Crystal  Symmetry  System  Method  Remark  Result
WReS3Se  P3m1  -  PBE+D3(BJ)  -  volume 17.8 Å³ per atom
BO2N  -  sheet, in-plane uniaxial ε = +1%, ⊥ shortest lattice translation  PBEsol  -  computed band gap 0.30 eV
CsRbFe4As4  C2/m  without spin polarization  PBE  doubtful: it includes the strain energy of another functional's geometry  energy relative to the ferromagnetic start 50.24 meV per Fe atom
HfSnO4  P-4m2  at a pressure of 3 GPa  PBE0@PBE  -  computed band gap 4.24 eV